Relaxed structures from a DFT study of interstitial H near the interface of SiO2 on Si(110)

They can include metastable forms and reference structures, such as a clean host or a free molecule. Learned potentials proposed many of the starting structures, and made any amorphous part.

A periodic cell (H13O146Si304, charge -1), relaxed in HSE06:
463
Lattice="10.8886 11.5491 0 -10.8886 11.5491 0 -0.1241 0.8352 31.0585" pbc="T T T"
Si 1.524 4.091 0.544
Si 1.529 15.647 0.541
Si -9.378 11.864 0.642
Si 1.511 11.864 0.641
Si 7.931 13.716 0.645
Si 2.866 6.045 0.693
Si -2.929 6.086 0.65
Si 1.442 7.9 0.694
Si -8.16 9.867 0.738
Si 2.73 9.867 0.737
Si -2.957 13.716 0.654
Si -2.931 17.635 0.652
Si 2.871 17.601 0.686
Si 1.44 19.449 0.692
Si -2.824 9.931 0.822
Si 8.058 9.932 0.816
Si 6.624 11.769 0.849
Si -7.975 13.749 0.793
Si 2.913 13.751 0.785
Si -4.202 8.037 0.873
Si 6.682 8.037 0.871
Si -4.258 11.767 0.862
Si -4.214 15.686 0.872
Si 6.675 15.687 0.867
Si -1.384 2.202 2.448
Si 0.029 4.118 2.442
Si 0.031 15.67 2.44
Si 0.011 0.299 2.508
Si -1.37 6.041 2.46
Si 0.013 11.848 2.509
Si -1.381 13.753 2.453
Si -1.37 17.591 2.46
Si -0.006 7.958 2.565
Si -1.344 9.909 2.63
Si -0.008 19.509 2.563
Si -1.349 21.459 2.624
Si 4.069 6.039 2.712
Si -6.892 9.883 2.72
Si 3.997 9.883 2.719
Si 4.072 17.59 2.707
Si -5.506 7.993 2.79
Si 5.381 7.992 2.789
Si -5.542 11.8 2.788
Si 5.346 11.801 2.78
Si -6.831 13.758 2.811
Si 4.058 13.759 2.803
Si -5.486 15.671 2.803
Si 5.404 15.672 2.8
Si 1.285 4.127 4.482
Si -2.699 6.042 4.467
Si 1.297 7.963 4.543
Si -9.596 11.83 4.517
Si 1.294 11.831 4.517
Si -2.703 13.747 4.463
Si 8.185 13.746 4.458
Si 1.287 15.678 4.478
Si -2.7 17.592 4.467
Si 1.296 19.514 4.541
Si 2.652 6.043 4.569
Si -4.058 7.97 4.609
Si 6.828 7.97 4.609
Si -8.255 9.897 4.598
Si -2.706 9.899 4.564
Si 2.634 9.896 4.596
Si 8.181 9.9 4.561
Si -4.067 11.82 4.592
Si 6.82 11.82 4.587
Si -8.256 13.756 4.63
Si 2.635 13.757 4.625
Si -4.051 15.672 4.614
Si 6.837 15.672 4.612
Si 2.653 17.594 4.562
Si -1.392 2.195 6.421
Si -0.041 4.125 6.43
Si -1.393 6.049 6.435
Si -1.39 13.745 6.426
Si -0.041 15.675 6.427
Si -1.393 17.6 6.434
Si -0.037 0.274 6.46
Si 4.055 6.043 6.471
Si -5.465 7.969 6.498
Si -0.035 7.966 6.48
Si 5.422 7.969 6.498
Si -6.834 9.897 6.482
Si -1.382 9.896 6.496
Si 4.055 9.898 6.48
Si -5.466 11.825 6.488
Si -0.036 11.823 6.46
Si 5.423 11.825 6.484
Si -6.833 13.752 6.501
Si 4.056 13.752 6.496
Si -5.459 15.672 6.499
Si 5.43 15.672 6.497
Si 4.056 17.592 6.463
Si -0.036 19.518 6.478
Si -1.385 21.445 6.494
Si 1.333 4.123 8.358
Si -2.76 6.048 8.363
Si 2.701 6.044 8.396
Si -4.12 7.971 8.425
Si 1.343 7.969 8.394
Si 6.766 7.972 8.425
Si -8.185 9.897 8.412
Si -2.759 9.895 8.403
Si 2.703 9.895 8.409
Si 8.127 9.896 8.402
Si -9.549 11.821 8.38
Si -4.117 11.821 8.409
Si 1.343 11.822 8.378
Si 6.77 11.823 8.406
Si -8.192 13.748 8.411
Si -2.757 13.747 8.355
Si 2.699 13.75 8.407
Si 8.133 13.746 8.351
Si -4.115 15.673 8.416
Si 1.335 15.673 8.352
Si 6.774 15.67 8.416
Si -2.76 17.6 8.361
Si 2.702 17.595 8.386
Si 1.343 19.52 8.392
Si -1.394 2.194 10.271
Si -0.034 4.122 10.278
Si -1.392 6.05 10.28
Si 4.052 6.048 10.327
Si -0.022 7.968 10.319
Si -6.836 9.894 10.347
Si -1.383 9.892 10.311
Si 4.053 9.895 10.341
Si -10.918 11.82 10.298
Si -5.478 11.819 10.327
Si -0.027 11.819 10.298
Si 5.412 11.819 10.327
Si -6.837 13.746 10.331
Si -1.389 13.745 10.272
Si 4.053 13.747 10.326
Si -5.478 15.672 10.331
Si -0.033 15.676 10.273
Si 5.415 15.672 10.335
Si -1.39 17.604 10.277
Si 4.057 17.597 10.311
Si -0.021 19.524 10.318
Si -1.388 21.443 10.312
Si -5.473 7.973 10.352
Si 5.412 7.972 10.352
Si 1.317 4.124 12.211
Si -2.749 6.047 12.206
Si 2.686 6.043 12.243
Si -2.737 9.892 12.234
Si 8.146 9.898 12.235
Si -9.568 11.815 12.233
Si -4.107 11.808 12.234
Si 1.33 11.812 12.226
Si 6.781 11.816 12.234
Si -8.217 13.744 12.23
Si -2.758 13.743 12.191
Si 2.678 13.745 12.229
Si 8.143 13.741 12.198
Si -4.109 15.677 12.239
Si 1.331 15.68 12.194
Si 6.782 15.667 12.244
Si -2.751 17.605 12.201
Si 2.698 17.602 12.226
Si -4.106 7.978 12.275
Si 1.33 7.971 12.257
Si 6.775 7.982 12.277
Si -8.197 9.901 12.276
Si 2.693 9.893 12.268
Si 1.333 19.525 12.256
Si -1.433 2.185 14.135
Si -0.053 4.091 14.119
Si -1.39 6.041 14.119
Si -5.482 11.819 14.145
Si -0.03 11.811 14.145
Si -6.832 13.732 14.126
Si -1.369 13.74 14.08
Si 4.079 13.732 14.11
Si -5.493 15.663 14.147
Si -0.033 15.675 14.107
Si -1.389 17.613 14.111
Si 4.089 17.608 14.126
Si -0.042 23.39 14.147
Si 4.054 6.06 14.165
Si -5.474 7.991 14.208
Si -0.028 7.961 14.189
Si 5.399 7.984 14.209
Si -6.859 9.898 14.232
Si -1.39 9.882 14.164
Si 4.038 9.905 14.213
Si 5.426 11.821 14.16
Si 5.428 15.656 14.174
Si -0.032 19.536 14.183
Si -1.392 21.455 14.162
Si 1.46 15.656 15.925
Si 1.394 4.08 15.976
Si -2.817 6.009 15.979
Si -2.808 9.894 16.045
Si 8.062 9.936 16.028
Si -4.099 11.846 16.041
Si 6.83 11.926 16.038
Si -2.688 13.75 16.003
Si 2.771 13.715 16.041
Si -4.102 15.647 16.037
Si -2.812 17.608 15.978
Si 2.694 17.632 16.001
Si 2.679 6.035 16.074
Si 1.326 11.848 16.073
Si -9.591 11.857 16.089
Si -8.142 13.716 16.059
Si 6.84 15.557 16.053
Si -4.164 7.959 16.178
Si 1.29 7.957 16.157
Si 6.723 8.006 16.166
Si -8.239 9.913 16.182
Si 2.657 9.891 16.153
Si 8.365 13.733 16.199
Si 1.282 19.529 16.15
Si -1.402 5.903 17.812
Si 0.174 15.738 17.822
Si -1.378 17.496 17.799
Si -1.46 9.959 17.946
Si -1.258 13.881 17.89
Si 4.01 17.532 17.926
Si -1.496 21.54 17.931
Si 0.204 4.19 17.953
Si 4.072 6.008 17.976
Si -0.225 7.939 18
Si -5.427 11.796 17.98
Si -0.045 11.834 18.002
Si 5.464 11.806 17.956
Si -6.768 13.728 17.986
Si 4.12 13.733 17.982
Si -5.428 15.654 17.99
Si 5.437 15.671 17.962
Si -0.225 19.538 18.006
Si -0.028 23.358 18.049
Si -5.598 7.922 18.13
Si 5.306 7.969 18.12
Si -6.87 9.959 18.148
Si 3.987 9.995 18.125
Si -0.955 2.322 18.705
O 8.367 14.363 19.01
O -2.365 5.551 19.112
O -2.279 14.306 19.117
O -2.293 17.054 19.107
O 1.203 4.556 19.223
H -7.655 13.731 19.186
H 3.209 13.732 19.165
O -2.344 10.106 19.336
O 8.508 10.11 19.326
O -9.922 11.396 19.302
O -4.462 11.702 19.314
O 6.378 11.689 19.325
O 1.015 15.836 19.252
O 3.079 17.478 19.284
O 3.306 6.051 19.434
O 0.882 11.684 19.355
O -4.507 15.664 19.366
O 6.259 15.786 19.4
O 3.119 10.302 19.511
O -4.817 7.668 19.579
O 6.09 7.696 19.567
O -7.629 10.23 19.6
Si -3.041 4.189 19.678
Si -2.924 15.68 19.686
H -0.437 2.262 20.121
Si 2.044 5.464 20.241
Si -3.456 10.846 20.235
Si 7.404 10.85 20.233
Si 1.898 16.842 20.169
Si 0.303 7.96 20.278
Si 1.763 10.717 20.31
Si 0.312 19.453 20.286
Si -9.033 10.574 20.352
O 0.998 9.358 20.703
O 0.992 18.046 20.742
O 1.168 6.691 20.814
O 1.195 20.716 20.788
H -1.009 7.916 20.949
H -0.997 19.534 20.961
Si -4.773 8.18 21.101
Si 6.11 8.183 21.099
O -4.213 9.695 21.081
O 6.663 9.7 21.099
O -2.645 4.143 21.227
O -2.596 15.669 21.245
O -2.807 11.886 21.289
O 8.054 11.896 21.282
O 2.501 16.041 21.425
O 2.533 4.587 21.496
O -8.931 11.443 21.706
O 1.954 11.497 21.703
O -6.242 8.218 21.793
O 4.635 8.208 21.783
O -3.895 7.205 22.076
O -3.905 18.752 22.073
O -7.851 13.668 22.32
O 3.1 13.654 22.383
O -5.935 15.489 22.366
O 4.947 15.529 22.353
Si -7.535 15.238 22.521
Si 3.354 15.241 22.507
Si -2.179 4.584 22.684
Si -2.162 16.14 22.703
O -1.702 6.138 22.783
Si -3.175 12.363 22.785
Si 7.679 12.37 22.779
O -4.27 13.539 22.81
O 6.589 13.552 22.801
O -1.708 17.7 22.787
Si -8.828 12.521 22.901
Si 2.082 12.531 22.931
O -0.95 3.686 23.194
O -0.929 15.257 23.229
Si -2.778 7.254 23.264
Si -2.792 18.809 23.265
O 0.679 1.655 23.403
Si -6.42 8.34 23.394
Si 4.451 8.324 23.385
O -2.447 8.843 23.439
O 0.714 13.241 23.431
Si -4.798 14.943 23.387
Si 6.074 14.962 23.377
O -2.473 20.401 23.438
O -3.526 4.37 23.578
O -3.847 11.14 23.564
O 6.999 11.146 23.553
O -1.841 12.806 23.552
O 9.008 12.799 23.562
O -3.519 15.916 23.577
O -7.639 9.307 23.766
O 3.215 9.273 23.753
Si -0.701 2.271 23.939
O 4.109 6.858 24.002
O -5.037 8.898 24.039
O 5.825 8.9 24.033
Si -0.678 13.835 23.96
O 2.931 15.622 24.035
O 4.107 18.426 24.004
O 2.949 4.02 24.063
Si -3.631 9.69 24.19
Si 7.227 9.7 24.181
O -8.202 11.797 24.216
O 2.681 11.763 24.229
H 0.437 20.737 24.533
H 0.399 9.178 24.568
O 0.8 10.044 24.619
O 0.82 21.61 24.61
Si -8.475 10.289 24.742
Si 2.396 10.255 24.743
O -3.04 6.837 24.831
O -5.527 14.814 24.838
O 5.332 14.835 24.822
O -3.052 18.388 24.831
Si -6.977 15.332 25.348
Si 3.883 15.359 25.327
O -0.78 2.538 25.547
Si 3.61 6.687 25.535
Si 3.594 18.256 25.532
O -0.779 14.087 25.567
O 1.992 18.516 25.636
O 2.007 6.944 25.65
O -3.26 9.911 25.746
O 7.602 9.922 25.736
O -0.593 7.147 25.937
O -0.606 18.699 25.939
O -1.816 4.88 26.135
O 4.01 5.223 26.091
Si -2.075 6.472 26.08
O -1.827 16.429 26.135
O 3.985 16.789 26.088
Si -2.086 18.022 26.08
O 2.889 10.018 26.274
O -7.993 10.056 26.278
H -4.171 12.248 26.262
H 6.68 12.253 26.264
O -7.605 14.221 26.319
O 3.242 14.243 26.288
O -6.535 7.848 26.372
O 4.37 7.83 26.371
Si -1.416 3.435 26.734
Si 0.814 7.029 26.734
Si -1.423 14.989 26.745
Si 0.805 18.587 26.727
Si -4.083 10.879 26.766
Si 6.786 10.883 26.765
O -5.547 10.266 26.948
O 5.33 10.258 26.968
Si -6.8 9.288 27.057
Si 4.086 9.266 27.059
O -2.76 7.033 27.429
O -2.746 14.35 27.438
O 8.146 14.352 27.43
O -2.771 18.579 27.431
O -9.494 12.843 27.605
O 1.39 12.847 27.601
O 0.894 5.76 27.7
O 1.022 8.299 27.694
Si -8.221 13.82 27.742
Si 2.66 13.832 27.724
O 0.897 17.313 27.686
O 1.018 19.853 27.693
O -0.385 3.579 27.977
O -0.394 15.142 27.988
O -3.378 10.864 28.219
O 7.508 10.874 28.209
O -1.001 12.016 28.379
O 9.888 12.019 28.377
O 2.193 3.623 28.501
O -1.182 9.42 28.53
O 2.188 15.177 28.495
O -1.188 20.971 28.526
Si 0.81 4.45 28.612
O -7.008 8.916 28.622
O 3.868 8.892 28.622
O -7.129 13.033 28.642
O 3.767 13.051 28.609
Si 0.81 16.011 28.609
O -3.509 4.957 28.724
O -3.513 16.5 28.729
Si -3.476 6.553 28.789
Si -10.326 12.111 28.776
Si 0.564 12.111 28.774
Si -3.428 14.906 28.799
Si 7.466 14.911 28.791
Si -3.481 18.097 28.793
O -4.984 7.141 28.871
Si 0.38 9.173 28.87
O 1.135 10.604 28.937
Si -1.942 10.799 28.901
Si 8.943 10.803 28.894
O -4.946 14.386 28.887
O 5.946 14.395 28.881
O -4.989 18.68 28.877
Si 0.373 20.724 28.871
O 1.13 22.153 28.943
Si -6.127 8.002 29.633
Si 4.755 7.99 29.638
Si -6.076 13.606 29.721
Si 4.811 13.613 29.704
O -2.606 6.986 30.099
O -2.581 14.475 30.123
O 8.311 14.479 30.115
O -2.608 18.531 30.1
O 0.571 4.839 30.163
O -10.195 12.865 30.203
O 0.696 12.863 30.201
O 0.576 16.405 30.159
O 0.501 8.504 30.331
O 0.495 20.052 30.331
O 3.751 7.004 30.441
O 3.752 18.566 30.431
O -2.059 10.882 30.502
O 8.823 10.883 30.495
O -5.359 12.443 30.58
O 5.523 12.448 30.565
O -5.369 8.989 30.657
O 5.512 8.985 30.656
H -7.342 10.704 30.656
H 3.546 10.705 30.654
O -6.883 14.579 30.726
O 3.998 14.579 30.711
H -5.299 16.574 30.801
H 5.588 16.578 30.798
